First-principles data

Compound & Symmetry & System & Method & Remark & Result \\
\hline
Si impurity at the fcc Cu Σ9 (221)[1$\bar{1}$0] symmetric tilt GB & - & on Cu sites, solute coverage 1.3 atoms/nm² & r²SCAN + Landauer transport & this method missed its lab check on pure metals' clean boundaries; may not be converged & specific resistance added to the clean boundary's 0.014 fΩ m²; specific resistance 0.264 fΩ m²; mean electron reflection probability 23.1 %; Landauer conductance per area 0.8765 ×10¹⁵ S/m² \\
methyl-functionalized amorphous SiO$_2$ (model of SiOCH) with 2.8 Si-CH$_3$/nm² and 1.4 OH/nm² & - & tricarbonyl(trimethylenemethane)ruthenium adsorbed on a full inhibitor layer of (dimethylamino)dimethyl(octyl)silane (bound by SiMe2(nOct)(NMe2) + H* → SiC10H23* + C2H7N; 0.7 per nm²), lateral cell area 1.45 nm², under 10 Pa of gas & transition-state theory on optB88-vdW//r²SCAN+rVV10 & not checked against measurements; one patch of a glass that a learned potential made; the slab may have a lower form; with estimated vibrations & log10 of the equilibrium fractional coverage by the intact molecule, ignoring reactions (250 °C) -7.5 \\
the reaction SiClCH3* → CH3* + SiCl* on Si-terminated C49-TiSi2(021) (axes a < c < b) & - & - & RPBE//rev-vdW-DF2 & - & activation barrier from the adsorbed reactant 1.26 eV \\
wurtzite AlN with Si on 4.17% of the cation sites and C on 4.17% of the anion sites & - & σ = 0, monodomain, single SQS configuration, Al$_{46}$Si$_2$C$_2$N$_{46}$ & r²SCAN+rVV10 & - & clamped-ion piezoelectric constant e33 -0.44 C/m²; internal-strain part of the piezoelectric constant e33 1.96 C/m²; clamped-ion elastic constant C33 476 GPa \\
reaction RuO(Cp)* → RuO* + (Cp)* on Ru(0001) & - & - & harmonic transition-state theory on r²SCAN+rVV10//rev-vdW-DF2 & the same calculation in rev-vdW-DF2 missed its lab check on barriers; only an estimate, as no saddle converged & log10 of the forward rate constant in s⁻¹ (200 °C) 4.0; log10 of the forward rate constant in s⁻¹ (300 °C) 5.5; log10 of the forward rate constant in s⁻¹ (400 °C) 6.6; log10 of the backward rate constant in s⁻¹ (300 °C, per site at unit coverages) 3.8 \\
porous organosilicate glass (SiCOH) with two methyl groups to three Si (modelled as Si27C18O45H54) & - & one HCl molecule & transition-state theory on PBE0-D3(BJ) on r²SCAN+rVV10 geometries & not checked against measurements; the glass is a bond-switching model; may hold only below about 10^5 Pa; uncertain by an order of magnitude or more; a real film may be far more permeable; in some cells a lower path may be missing, or the top is approximate, as no saddle converged, or the gas only turns or shifts at the saddle & log10 of the permeability in mol/(m s Pa) (dilute gas, 25 °C, median over 5 cells) -9.8 \\
gas-phase dissociation Ru(cod)(CO)3 → Ru(CO)3 + cod & - & cod: 1,5-cyclooctadiene & PBE0-D3(BJ)//ωB97X-D3(BJ) & not checked against measurements & bond dissociation energy at 0 K 2.49 eV \\
N_S defect in freestanding single-layer 2H-MoS$_2$ at +4% biaxial strain & - & - & hybrid DFT (HSE06) & such sites, shapes and spins missed their lab check & net spin moment (charge +1) 0.0 μB; distance from the N atom to its nearest neighbour, Mo (charge +1) 1.99 Å; Bader charge of the N atom (charge +1) -1.14 e; net spin moment (charge 0) 1 μB; distance from the N atom to its nearest neighbour, Mo (charge 0) 2.01 Å; Bader charge of the N atom (charge 0) -1.13 e \\
unimolecular decomposition of CF$_2$ICF$_2$I(g) to CF$_2$ICFI(g) and F(g) & - & parent molecule: tetrafluoro-1,2-diiodoethane & B2GP-PLYP-D3(BJ)//ωB97X-D3(BJ) & not checked against measurements & bond dissociation energy at 0 K 4.69 eV \\
two-atom system of uncharged Sb and I in free space & - & pair potential normalized to the Coulomb repulsion of the bare nuclei, lowest electronic state obtained & scalar-relativistic r²SCAN & not checked against measurements & screening function (2.4 Å apart) -0.000114 \\
InGaZnO$_4$ (amorphous, quench rate = 270 K/ps) & - & O atom (neighbours Ga at 1.79 Å (which has 3 O), Zn at 2.06 Å (4 O), In at 2.15 Å (6 O); 2.83 Å from the defect) at an O vacancy (charge +1; the missing O was bonded to 1 In, 1 Ga and 2 Zn; nearest metals Ga at 1.7 Å, In at 2.4 Å, Zn at 2.4 Å, Zn at 2.9 Å and Zn at 3.4 Å) & LAK on r²SCAN geometries & not checked against measurements; a learned potential made the glass; the structure isn't a minimum in HSE06; this form is never the stable one in HSE06 & isotropic ¹⁷O hyperfine coupling -50.2 MHz; principal ¹⁷O hyperfine value (smallest in size) -35.4 MHz; principal ¹⁷O hyperfine value (middle in size) -36.3 MHz; principal ¹⁷O hyperfine value (largest in size) -78.9 MHz \\
reaction RhI$_4$(g) + e⁻ → RhI$_3$⁺(g, rearranged) + I⁻(g) + e⁻ & - & - & B2GP-PLYP-D3(BJ)//ωB97X-D3(BJ) & not checked against measurements; a ground state's spin is unsure & thermochemical threshold energy at 0 K 7.67 eV \\
monoclinic HfO$_2$ & - & diffusion of interstitial Fe, path: the lowest for long-range travel within one plane, charge 0 & hybrid DFT (HSE06) & not checked against measurements & migration barrier 2.49 eV; migration volume (positive if pressure raises the barrier) 7.3 Å³ \\
gaseous W(OH)4 & - & name: tetrahydroxotungsten & B2GP-PLYP-D3(BJ)//ωB97X-D3(BJ) & - & electronic energy of the triplet relative to the singlet 0.42 eV \\
amorphous In-Ga-Zn-O (In:Ga:Zn = 1:1:4) & - & In atom (neighbours O at 2.10, 2.12, 2.14, 2.24, 2.46 and 2.50 Å; nearest metal Zn at 3.05 Å; 4.4 Å from the defect) at an O vacancy (charge +1; the missing O was bonded to 1 In and 2 Zn; nearest metals Zn at 1.6 Å, Zn at 1.7 Å, Zn at 2.7 Å, In at 3.0 Å and In at 3.1 Å) & DFT (r2SCAN) & a learned potential made the glass; it may ionize in a larger cell; this form is never the stable one in HSE06 & net s spin on the atom (in its PAW sphere) 0.001 electrons; net p spin on the atom (in its PAW sphere) 0.000 electrons; net d spin on the atom (in its PAW sphere) 0.000 electrons \\
bare β-Ga2O3(010) & - & surface O atom (bonded to H and 2 Ga; donating an H bond to O; 0.2 Å below the adsorbate-free surface's top heavy atom) beside reacted hexafluoroacetylacetone (enol) (split into C5HF6O2 (on Ga and O) and H (on O)), coverage 0.73 per nm² & HSE06 ΔSCF on r²SCAN+rVV10 geometries & its lab check passed, but had no case like this; the surface is metastable, as it has a lower form; other products may be lower & core-level O 1s binding energy (from the vacuum level of the adsorbate-free surface, calibrated to one measured line) 537.71 eV; core-level O 1s binding-energy shift (relative to the substrate's own line) 1.42 eV \\
otherwise hydrogen-covered 4H-SiC(000$\bar{1}$) & - & reaction BH2* → BH* + H* (decomposition of an adsorbed fragment; the group's H moves to a surface C atom that is two bonds from its site) at two neighbouring top atoms (C-BH2 and bare C), A = 0.98 nm² per surface cell & r²SCAN+rVV10 & not checked against measurements & reaction energy -0.03 eV \\
the Σ5 (790)/(11 -3 0)[001] asymmetric tilt grain boundary in bcc Ta & - & - & DFT (r2SCAN) & this method missed its lab check & grain boundary energy 1.582 J/m²; excess volume per area 0.21 Å \\
F-adsorbed InP(110) (θ = 4.1 F/nm², initially adsorbate-free surface) & - & reaction HF(g) → F(surface) + 1/2 H2(g), surface area of 1.47 nm² per cell & HSE06//r²SCAN+rVV10 & r2SCAN+rVV10 missed its lab check on metals; a rebuilt layer, which a real surface needn't reach & mean reaction energy (from zero up to this coverage) -0.43 eV \\
gas-phase reaction IrCl(PF3)2 + H2 → IrH(PF3)2 + HCl & - & - & transition-state theory on PBE0-D3(BJ) & not checked against measurements; the saddle lies below the separated products; oxidative addition wasn't searched & log10 of the rate per molecule in s⁻¹ under 100 Pa of the co-reactant (200 °C) -3.4; log10 of the rate per molecule in s⁻¹ under 100 Pa of the co-reactant (300 °C) -1.3; log10 of the rate per molecule in s⁻¹ under 100 Pa of the co-reactant (400 °C) 0.2 \\
gas-phase dissociation Sc(SiMe3)Cl2⁻ → Sc(SiMe3)Cl⁻ + Cl & - & - & ωB97M-V//ωB97X-D3(BJ) & not checked against measurements; a ground state's spin is unsure; spin-contaminated & dissociation energy at 0 K 5.81 eV \\
Cl-Ge(100) surface (2×1, 1 Cl on each dimer atom) & - & etch step (*Ge)2(*GeCl)GeCl + HF(g) → (*Ge)2GeClF + *GeHCl (HF breaking the Ge-Ge dimer bond), simulation cell of 1.28 nm² & transition-state theory on rev-vdW-DF2//r²SCAN+rVV10 & r2SCAN+rVV10 missed its lab check on barriers & log10 of the rate of crossing the barrier in s⁻¹ (from the gas at 1 Torr, per free site, 25 °C) -15.5; log10 of the rate of crossing the barrier in s⁻¹ (from the gas at 1 Torr, per free site, 250 °C) -7.6; log10 of the rate of crossing the barrier in s⁻¹ (from the gas at 1 Torr, per free site, 600 °C) -3.2; log10 of the rate constant of crossing the barrier in s⁻¹ (from the adsorbed state, 25 °C) -8.8; log10 of the rate constant of crossing the barrier in s⁻¹ (from the adsorbed state, 250 °C) 0.4 \\
WSi2 & I4/mmm & C11b structure, in compression along [100], other stresses relaxed & DFT (r2SCAN) & not checked against measurements; in r2SCAN an instability sets in before the peak & ideal compressive strength (first peak of the true stress) 57.4 GPa; engineering compressive strain at the peak stress 14 %; ratio of the ideal strength to the Young's modulus 0.137 \\
gas-phase dissociative electron attachment e⁻ + AsH(NMe2) → As(NMe2)⁻ + H & - & - & PBE0-D3(BJ)//ωB97X-D3(BJ) & not checked against measurements & thermochemical threshold energy at 0 K 2.06 eV \\
ordered Ge$_{0.25}$Si$_{0.75}$ & P$\bar{4}$m2, no. 115 & Pt substituting for Si, ordered alloy, 4-fold Si-coordinated 1c site, mean host bond length 2.36 Å & hybrid DFT (HSE06) & this method missed its lab check & highest stable charge 1 e; lowest stable charge -1 e \\
aqueous cleavage of the Si-O bond of Si(OH)3-OB(OH)3⁻ (a cluster model of borosilicate glass) by F⁻ & - & associative alternative to the lowest reaction path identified, at 1 M etchant with 3 more explicit waters & ωB97M-V/SMD//B3LYP-D4 & this method missed its lab check; continuum solvation is poor at so high a charge & Gibbs energy barrier at 25 °C (largest rise from the reactants or any minimum reached first) 84.5 kJ/mol \\
two-atom system of uncharged Sc and Hf in free space & - & lowest-energy electronic state found & scalar-relativistic r²SCAN & - & highest occupied orbital energy (2.2 Å apart) -2.96 eV \\
amorphous Al2O3 with 7.2 OH per nm² & - & (1,3-cyclohexadiene)(p-cymene)ruthenium adsorbed, 1.11 nm² cell & transition-state theory on HSE06-D3(BJ)//r²SCAN+rVV10 & not checked against measurements; includes a surface proton's move; one patch of a glass that a learned potential made; the slab has a lower form & Arrhenius activation energy of molecular desorption (250 °C) 1.29 eV; log10 of the rate constant of molecular desorption in s⁻¹ (150 °C) 3.0; log10 of the rate constant of molecular desorption in s⁻¹ (250 °C) 6.0; log10 of the rate constant of molecular desorption in s⁻¹ (350 °C) 8.0; log10 of the rate constant of molecular desorption in s⁻¹ (450 °C) 9.4 \\
gaseous MoFCl5 & - & name: pentachlorofluoromolybdenum & ωB97X-D3(BJ) & - & largest Cl-Mo-F angle 180 degrees \\
decomposition of C$_2$H$_4$* to CH$_2$CH* + H* over Al/Ni-terminated NiAl(110) in the presence of coadsorbed Al(CH$_3$) (6.4 nm⁻²) & - & in-plane cell area 0.94 nm² & r²SCAN+rVV10//rev-vdW-DF2 & the same calculation in rev-vdW-DF2 missed its lab check on clean surfaces' barriers; the layer rearranges into a higher form than its reference, and a lower one may exist; only an estimate, as no saddle converged & activation barrier from the adsorbed reactant 1.33 eV; reverse activation barrier from the separately adsorbed products 0.86 eV; energy of the transition state relative to the gas-phase reactant 1.17 eV \\
two-atom system of uncharged Zn and Y in free space & - & for the lowest state found, signed by the polarity of the yttrium end & scalar-relativistic r²SCAN & - & dipole moment (2 Å apart) 1.89 D; dipole moment (2.2 Å apart) 1.78 D; dipole moment (2.4 Å apart) 1.79 D; dipole moment (2.6 Å apart) 1.83 D; dipole moment (2.8 Å apart) 0.21 D \\
pristine Mo(110) & - & dicarbonyl(methylcyclopentadienyl)(nitrosyl)molybdenum adsorbed, A = 1.12 nm² per cell & transition-state theory on r²SCAN+rVV10 & the adsorbed molecule has a nearly broken bond & Arrhenius activation energy of molecular desorption (250 °C) 6.85 eV; log10 of the prefactor of molecular desorption in s⁻¹ (250 °C) 21.5; log10 of the rate constant of molecular desorption in s⁻¹ (150 °C) -60.1; log10 of the rate constant of molecular desorption in s⁻¹ (250 °C) -44.5; log10 of the rate constant of molecular desorption in s⁻¹ (350 °C) -33.9; log10 of the rate constant of molecular desorption in s⁻¹ (450 °C) -26.3 \\